Calculations on Mn$_2$GeCl$_6$ (space group C2/m, no. 12) (parallel spin configuration) with OFR2 yield a magnetic moment per atom of 1.11 μB per atom. With LDA+SOC, we obtain for CaCrF$_6$ (space group R$\bar{3}$m, no. 166) a magnetic moment per atom of 0.25 μB per atom. With PBEsol+SOC, we obtain for MnFePb$_2$ (space group P4/mmm, no. 123) a magnetic moment per atom of 1.57 μB per atom. With r²SCAN, we obtain for RuAl4Ni5 (space group P3m1) a magnetic moment per atom of 0.34 μB per atom. Calculations on AgCrTeF$_2$ (space group P4/mmm, no. 123) (spin spiral with a rotation angle of 120°) with GGA-PBEsol yield a magnetic moment per atom of 0.00 μB per atom. With GGA-PBEsol, we obtain for VSe (space group P63/mmc) (+2.4% uniaxial strain along [1-100]) (remark: not the ground state) a magnetic moment per atom of 1.03 μB per atom. Calculations on MnFeCo$_3$PtNi$_2$ (space group P2/m, no. 10) ((001) plane strained biaxially by +3.6%) with GGA-PBEsol yield a magnetic moment per atom of 1.53 μB per atom. Calculations on MnFe3PtNi3 (space group Cm) (+1.2% shear strain between [010] and [001]) with GGA-PBEsol (remark: not the ground state) yield a magnetic moment per atom of 1.47 μB per atom. Calculations on MnTiF6 (space group P-1) (-1% biaxial strain in the (010) plane) with HSE yield a magnetic moment per atom of 0.00 μB per atom. Calculations on MgCo4Zn3 (space group P4/mmm) with PBEsol+SOC yield a magnetic moment per atom of 0.65 μB per atom. Calculations on WCo$_7$ (space group Fm$\bar{3}$m, no. 225) (with the lattice vectors of WCu$_7$) with GGA-PBEsol yield a magnetic moment per atom of 1.05 μB per atom. With GGA-PBEsol, we obtain for Hf$_2$MnSe$_4$ (space group C2/m, no. 12) (with the lattice vectors of Hf$_2$MnS$_4$) a magnetic moment per atom of 0.45 μB per atom. Calculations on CrCo$_4$Al$_3$ (space group P4/mmm, no. 123) with LDA+SOC yield a magnetic moment per atom of 0.40 μB per atom. With HSE, we obtain for Mn$_2$Fe$_2$Pd$_3$ (space group Imm2, no. 44) (+4.5% [100]/[010] shear strain) a magnetic moment per atom of 2.05 μB per atom. Calculations on Sr$_2$Cr$_2$O$_5$ (space group Pmmm, no. 47) with r²SCAN yield a magnetic moment per atom of 0.67 μB per atom. Calculations on Fe$_4$PtPd$_2$Ni$_3$ (space group P4mm, no. 99) with DFT-LDA yield a magnetic moment per atom of 1.33 μB per atom. With DFT-LDA, we obtain for Fe$_2$Mn$_3$Pt (space group P$\bar{3}$m1, no. 164) ((0001) plane strained biaxially by -2.4%) a magnetic moment per atom of 1.77 μB per atom. With GGA-PBEsol, we obtain for Co$_3$Pt$_3$Cu (space group Cm, no. 8) a magnetic moment per atom of 0.91 μB per atom. With GGA-PBEsol, we obtain for CrNi$_3$ (space group Pmmm, no. 47) ((001) plane strained biaxially by +0.5%) (remark: doubtful) a magnetic moment per atom of 0.00 μB per atom. With r²SCAN+rVV10+SOC, we obtain for TcCl$_6$ (space group P$\bar{3}$1m, no. 162) a magnetic moment per atom of 0.14 μB per atom. With optB88-vdW, we obtain for Co$_2$NiPd (space group P2$_1$/m, no. 11) a magnetic moment per atom of 1.08 μB per atom. With PBEsol+D3(BJ)-ATM, we obtain for CsUZrTe$_5$ (space group Pmma, no. 51) (+1.5% [001]/[010] shear strain) (remark: doubtful) a magnetic moment per atom of 0.21 μB per atom. Calculations on Gd$_2$Au$_2$In (space group P4/mbm, no. 127) with GGA-PBEsol yield a magnetic moment per atom of 2.90 μB per atom. Calculations on Y$_4$V$_3$GaO$_{12}$ (space group P$\bar{1}$, no. 2) (with the lattice vectors of Y$_4$Al$_3$GaO$_{12}$) with r²SCAN yield a magnetic moment per atom of 0.30 μB per atom.